Calculated properties

| crystal | symmetry | system | functional | remark | result |
|---|---|---|---|---|---|
| IGZO (InGaZnO4) | P2/m | Mg_Zn–Sn_In, Ga and Zn ordered in rows, charge +1, on the In site with 6 O at 2.17 to 2.23 Å, atom: Sn with 6 O at 2.08 to 2.13 Å, part of the defect | r2SCAN ΔSCF | such values missed their lab check, which had only other elements | core-level Sn 3d binding-energy shift (relative to Sn on Ga's site at charge +1) -0.28 eV; initial-state part of the Sn 3d shift (relative to Sn on Ga's site at charge +1) -0.26 eV; final-state (screening) part of the Sn 3d shift (relative to Sn on Ga's site at charge +1) -0.02 eV |
| tetragonal rutile stannic oxide | - | Nb_Sn, charge +1, atom: Sn with 6 O at 2.04 to 2.12 Å, 3.2 Å from the defect | r2SCAN ΔSCF | such values missed their lab check, which had only other elements | core-level Sn 3d binding-energy shift (relative to the perfect crystal) 0.50 eV; initial-state part of the Sn 3d shift (relative to the perfect crystal) 0.55 eV; final-state (screening) part of the Sn 3d shift (relative to the perfect crystal) -0.05 eV |
| m-hafnia | - | Sn_Hf–Sn_Hf, charge 0, atom: Sn with 7 O at 2.04 to 2.43 Å, part of the defect | PBEsol ΔSCF on r2SCAN geometries | such values missed their lab check, which had only other elements | core-level Sn 3d binding-energy shift (relative to Sn on Hf's site at charge 0) 0.01 eV |